First-principles data

PBEsol+D3 run on cubic BAs in F-43m, #216, (110) facet, 8.5-Å-thick slab finished: valence band maximum below the vacuum level = 5.09 eV
PBEsol+D3(BJ) run on Ga2AlAs3 in Imm2, #44, (100) facet, 6.1-Å-thick slab finished: theoretical lowest direct bandgap = 0.781 eV
LDA run on IrSe2 in C2/m finished: density of states within about 0.4 eV of the Fermi energy = 0.285 states/eV per atom
SevenNet-0 (machine-learned potential) run on In5Ga2Sb7 in R3m, #160 finished: C44 = 11.99 GPa, isotropic Poisson ratio (VRH) = 0.345, Vickers hardness H_V from an empirical formula = 1.918 GPa
r2SCAN run on Ta2VN3 in P3, #143, neutral vanadium monovacancy (v_V) (6-fold site), vs. pure elements, 36 atoms/cell finished: E_form = 3.59 eV
PBE run on Ta3CN2 in Amm2, #38, (010) facet, 13.8-Å-thick slab finished: surface energy σ = 3.03 J m⁻²
HSE06@PBE run on MgCdS2 in P3m1, #156, (11-20) facet, 6.1-Å-thick slab finished: theoretical energy gap = 3.52 eV
PBEsol+D3 run on In4Se3S in P3m1, neutral Se vacancy (site 2 of 3), 32-atom cell finished: theoretical energy of the lowest unoccupied state relative to the highest occupied state = 0.387 eV
r2SCAN+D3(BJ) run on InAl2Ga3N6 in Cm, #8 (remark: doubtful: it includes the strain energy of another functional's geometry) finished: E_mix (ref. InGa5N6 and InAl5N6, both Cm) = -4.554 meV per atom
PET-MAD-S 1.6+D3(BJ) (machine-learned potential) run on Bi4SSe3Te2 in C2/m, #12, isolated sheet, thickness 1 layer finished: formation enthalpy = -0.36 eV/atom
r2SCAN run on Hf2ZrTiN4 in I4/mmm, #139, Se replacing N (Se_N) (next to 2 Hf, 2 Ti and 2 Zr), on 1 of 16 sublattice sites (remark: doubtful: it includes the strain energy of another functional's geometry) finished: energy of substitution = 4.51 eV
LDA run on SnSiGe2 in R3m, neutral F interstitial, 32-atom cell, from the pure elements (remark: doubtful: it includes the strain energy of another functional's geometry) finished: E_form = -2.27 eV
PBE0@PBE run on wurtzite GaN in P63mc, (11-20) surface, 14.3 Å film finished: theoretical energy gap = 3.81 eV [lab value: bulk GaN (P63mc): band gap = 3.39 eV (bulk)]
PBE run on TaNb2C3 in P2/m, #10, neutral Ta monovacancy (V_Ta), vs. pure elements, 24 atoms/cell (remark: doubtful: it includes the strain energy of another functional's geometry) finished: E_form = 4.74 eV
PBEsol run on Al2Ni in P-3m1, #164 finished: density of states within about 0.4 eV of the Fermi energy = 0.436 states/eV per atom
PBEsol run on Ag3NbS4 in P-43m, #215 finished: cell volume per atom = 26.1 Å³ per atom
PBEsol run on alpha-CdSO4, (100) facet, 13.0-Å-thick slab finished: valence band maximum below the vacuum level = 7.65 eV
r2SCAN run on C15 CsBi2, Cd replacing Bi (Cd_Bi), on 1 of 16 sublattice sites (remark: doubtful) finished: density of states within about 0.4 eV of the Fermi energy = 0.354 states/eV per atom
r2SCAN+D3(BJ) run on CuPt-ordered In2AsSb in R3m, (11-20) surface, 4.5 Å film finished: electron affinity (EA) = 3.61 eV
PBEsol run on Zr2InC MAX phase in P6_3/mmc, #194, neutral C monovacancy (V_C), vs. pure elements, 32 atoms/cell finished: E_form = 3.23 eV
r2SCAN run on alpha-quartz GeO2 finished: theoretical lowest direct bandgap = 3.746 eV [lab value: band gap = 6.6 eV (hexagonal, quartz type)]
PBEsol run on Cs2SnPbF6 in P4/mmm, #123 finished: cell volume per atom = 21.5 Å³ per atom
PBE0@PBE run on wurtzite BeO in P6_3mc, #186, (11-20) facet, 8.1-Å-thick slab finished: theoretical lowest direct bandgap = 8.329 eV [lab value: bulk BeO (P63mc): band gap = 10.6 eV]
PBE+D3(BJ) run on 1T-PtSe2 in P-3m1, neutral H interstitial, under +1.5% of biaxial strain in the (0001) plane, 27-atom cell, Pt-rich finished: E_form = 0.76 eV
LDA run on LaYV2O8 in I-4m2, #119 finished: formation enthalpy = -3.29 eV/atom
LDA run on GaAlAsSb in P3m1, #156, (11-20) facet, 8.3-Å-thick slab finished: valence band maximum below the vacuum level = 5.25 eV
r2SCAN run on NbN in Amm2, #38, Ta replacing Nb (Ta_Nb), biaxial ε_∥ = -1.2% on (10-10), 25% Ta finished: density of states within about 0.4 eV of the Fermi energy = 0.089 states/eV per atom
PBE+D3(BJ) run on Pt2SSe3 in P2/m, #10, isolated sheet, thickness 1 layer finished: electron affinity (EA) = 4.53 eV
PBE run on GaAl4P5 in Cm, #8, Cd replacing Al (Cd_Al) (site 1 of 4), on 1 of 12 sublattice sites finished: energy of substitution = 2.05 eV
PBEsol run on WCoMo2 in C2/m, #12 (remark: doubtful: the cell and its end members may not have kept one structure) finished: E_mix (ref. WMo3 and WCo3, both P2/m) = 163.9 meV per atom
PET-OMAD-S (machine-learned potential) run on Zn6SSe5 in P3m1, #156, neutral Se monovacancy (V_Se) (site 2 of 5), vs. pure elements, 36 atoms/cell finished: E_form = 3.53 eV
PW91 run on TaSi2, (0001) film, about 9 Å thick, with W for the outermost Ta finished: density of states within about 0.2 eV of the Fermi energy = 0.590 states/eV per atom